DFT results

We ran PBEsol on ruthenium self-diffusion along the symmetric [12̄10] tilt grain boundary on the (101̄3) plane in hcp Ru (remark: the same calculation in r2SCAN missed its lab check) and found that its E_m^vac along [12̄10] for Ru is 0.98 eV, its E_m^vac along [303̄2̄] for Ru is 2.76 eV, its energy barrier for migration of ruthenium self-interstitials parallel to [12̄10] is 0.97 eV and its energy barrier for migration of ruthenium self-interstitials parallel to [303̄2̄] is 3.49 eV.